1.9 micron thick silicon with a doping level of 2E14/cm³ and containing S-Ga centers was studied in VASP (PBE, full mesh), where its log10 of the dark current density equals -18.2 A/cm².